DFT results

We ran r²SCAN on ScPt3B (space group Pma2) and found that its magnetization M is 0.0 μ_B/atom.